Simulation summary

| compound | space group | case | functional | remark | result |
|---|---|---|---|---|---|
| Ru(0001)-(1×1)-H with H in all fcc hollows | - | Co atom (in C3H2CoNO4; bonded to H, 3 C and N, and to Ru of the surface) of reacted Co(CO)3(NO) (turned into C3HCoNO4 (with H from the slab, on H and Ru)), adsorbed at an areal density of 0.99/nm² | r2SCAN ΔSCF on r2SCAN+rVV10 geometries | not checked against measurements; other products may be lower; less sure for a transition metal in a compound | EB(Co 2p3/2) + φ(adsorbate-free surface) − EB(Co 2p3/2 of gaseous Co(CO)3(NO), site bonded to N and 3 C) -2.65 eV; initial-state part of the Co 2p3/2 shift (relative to Co bonded to N and 3 C in gaseous Co(CO)3(NO), after adding the adsorbate-free surface's work function) 0.05 eV; final-state (screening) part of the Co 2p3/2 shift (relative to Co bonded to N and 3 C in gaseous Co(CO)3(NO), after adding the adsorbate-free surface's work function) -2.70 eV |
| 2×2-reconstructed GaN(0001) surface with N adatoms and H coverage | - | neutral Be atom on Ga's site, 1.05 nm² surface cell | HSE06-D3(BJ)//r2SCAN+rVV10 | r2SCAN+rVV10 missed its lab check; includes a rearrangement of the surface; may include the trapping of the dopant's carrier; the polar slab has an unscreened field | segregation energy from the fifth atomic layer to the top atomic layer (a site that bears an adatom) (negative if favourable) -1.36 eV; segregation energy E_seg in the third atomic layer relative to the fifth (negative if favourable) -1.10 eV |
| orthorhombic MgOs3B4 | Cmcm | structure optimized with r2SCAN, axes chosen so that b > c > a | r2SCAN with spin–orbit coupling + Boltzmann transport with a constant relaxation time | the same calculation in r2SCAN missed its lab check on Hall coefficients for a constant mean free path; so anisotropic that a polycrystal's value can lie far from the mean | ordinary RH at 295 K (H ∥ a, low-field limit, negative if electron-like) -5.32 ×10⁻¹⁰ m³/C; low-field Hall coefficient R0 for H ∥ b at T = 295 K 1.83 ×10⁻¹⁰ m³/C; 295 K low-field ordinary Hall coefficient (B along c, electrons negative, holes positive) -4.22 ×10⁻¹⁰ m³/C; ordinary ⟨RH⟩ (295 K, B → 0, orientation average) -2.57 ×10⁻¹⁰ m³/C |
| MoBr3 on Mo(321) | - | - | rev-vdW-DF2 | this method missed its lab check; some starts fell apart, so it may be short-lived | Ead (negative = bound) -6.02 eV; E_f [reference phases: Mo(s), HBr(g), H2(g)] -5.14 eV |
| Mo5Si3 | I4/mcm | jump of one host Mo atom into a neighboring Mo vacancy, 2.72 Å jump with fractional vector 0.2, -0.2, 0, from the 16k Mo site to an equivalent one | LAK + a wind-force scattering model | the same calculation in r2SCAN missed its lab check; the calculated sign isn't robust; its sign is often wrong in transition metals | electron-wind parameter K = ρZ_wind for I ∥ jump vector, counted negative when the wind drives the atom along the electron flow 48 micro-ohm cm |
| gaseous NiOBr | - | name: bromooxonickel | ωB97M-V//ωB97X-D3(BJ) | - | spin multiplicity of the ground state 4 |
| amorphous In-Ga-Zn oxide (In:Ga:Zn = 1:3:2) | - | In atom (with a share of the trapped electrons; neighbours O at 2.12, 2.15 and 2.23 Å; nearest metal Ga at 2.67 Å; 1.44 Å from the defect) at an O vacancy (charge 0; the missing O was bonded to 2 In, 1 Ga and 1 Zn; nearest metals In at 1.4 Å, Ga at 1.6 Å, In at 2.5 Å, Zn at 2.6 Å and Ga at 3.7 Å) | HSE06 ΔSCF on r2SCAN geometries | not checked against measurements; a learned potential made the glass | ΔEB(In 3d) with respect to the pristine-film In average -0.02 eV |
| amorphous InGaZnO4 containing one interstitial N2 molecule | - | located by a void, where at net charge 0 it sits as N2 in molecular form, one N free of metal bonds and the other forming a 2.38 Å Zn–N bond, electron chemical potential at the CBM, referred to gaseous N2 | HSE06 hybrid DFT | a learned potential made the glass; not checked against measurements; without dispersion; one site in one model | formation energy of the defect in the 0 charge state 1.51 eV |
| polar orthorhombic (Pca21) HfO2 with Sr on 9.38% of the cation sites and compensating vacancies on 4.69% of the O sites | - | cell and ions relaxed to zero stress, single Hf29Sr3O61 SQS cell | r2SCAN+rVV10 | the polar phase is strongly distorted | Sr effective coordination number 7.0; average first-shell bond length of Sr 2.459 Å; Hf effective coordination number 6.3; average first-shell bond length of Hf 2.118 Å; O effective coordination number 3.2; average first-shell bond length of O 2.126 Å |
| amorphous oxide of Ga and Zn in the atomic ratio 1:2 | - | O atom (bonded to 2 Ga and 2 Zn at 1.84 to 2.42 Å), pristine, quenched model 1 | LAK on r2SCAN geometries | such values missed their lab check; a learned potential made the glass | C_Q (e²qQ/h) of ¹⁷O 4.42 MHz |
| C2 adsorbed on Ni-terminated δ-Ni2Si(100) (axes b < a < c) | - | - | rev-vdW-DF2 | - | q_Bader(ads) -1.21 e; ΔΦ upon adsorption (1 adsorbate per 1.05 nm²) 0.20 eV; highest-frequency harmonic mode of the adsorbate 1368 cm-1 |
| gaseous Al(OMe)2 | - | name: dimethoxoaluminium | ωB97M-V//ωB97X-D3(BJ) | not checked against measurements | VIE 7.96 eV; adiabatic ionization energy 6.71 eV; VEA 1.15 eV; EA (adiabatic) 1.59 eV; vertical detachment energy of the anion 1.93 eV |